Task: estimate the HSE06 on r²SCAN geometries result for an O atom (neighbours Ga at 1.84 Å (which has 4 O), Zn at 1.86 Å (3 O), In at 2.17 Å (4 O); 2.33 Å from the defect) at an O vacancy (charge +1; the missing O was bonded to 1 In and 3 Zn; nearest metals In at 1.9 Å, Zn at 2.3 Å, Zn at 2.3 Å, Zn at 2.5 Å and Ga at 3.8 Å) in amorphous InGaZnO4 of low density (5.24 g/cm³) (remark: a learned potential made the glass; this form is never the stable one in HSE06).
Answer: s-projected atomic spin population (PAW sphere) 0.010 electrons and p contribution to the atom's net spin in its projector augmented-wave (PAW) sphere 0.049 electrons

Task: estimate the DFT-r2SCAN result for an O atom (neighbours Ga at 1.85 Å (which has 4 O), Ga at 1.87 Å (4 O), Ga at 1.98 Å (3 O); 2.47 Å from the defect) at an O vacancy (charge +1; the missing O was bonded to 3 Ga; nearest metals Ga at 1.6 Å, Ga at 2.8 Å, Ga at 2.9 Å, Ga at 3.2 Å and Ga at 3.3 Å) in amorphous Ga2O3 (remark: a learned potential made the glass; this form is never the stable one in HSE06).
Answer: s-projected atomic spin population (PAW sphere) 0.015 electrons and p contribution to the atom's net spin in its projector augmented-wave (PAW) sphere 0.058 electrons

Task: estimate the DFT-r2SCAN result for a Ga atom (neighbours O at 1.84, 1.86 and 1.86 Å; nearest metal Ga at 2.61 Å; 3.25 Å from the defect) with the most spin in its sphere at an O vacancy holding one H (charge 0; as H on metal; the missing O was bonded to 1 Ga and 3 Zn; nearest metals Zn at 1.5 Å, Ga at 2.1 Å, Zn at 2.6 Å, Zn at 3.1 Å and Ga at 3.2 Å) in amorphous InGaZnO_x (In/Ga/Zn molar ratio 1/3/6) (remark: a learned potential made the glass; this form is never the stable one in HSE06).
Answer: s-projected atomic spin population (PAW sphere) 0.054 electrons, p contribution to the atom's net spin in its projector augmented-wave (PAW) sphere 0.093 electrons and nd↑ − nd↓ in the atom's PAW sphere 0.015 electrons